DFT results

Crystal	Space group	System	Functional	Remark	(+1/0) transition level above the bulk valence band maximum for the defect at the dislocation core [eV]	(0/-1) transition level above the bulk valence band maximum for the defect at the dislocation core [eV]	Charge transition level ε(+1/0) in the bulk, relative to the VBM [eV]
hexagonal AlN (aluminium nitride)	P6$_3$mc	Se replacing N at a mixed edge–screw threading dislocation with an a+c Burgers vector, Burgers vector 1/3⟨11-23⟩, line along [0001], glide plane (1-100), lowest core structure found, one defect per 10.0 Å of line	DFT-r2SCAN	not checked against measurements	2.02	2.74	4.60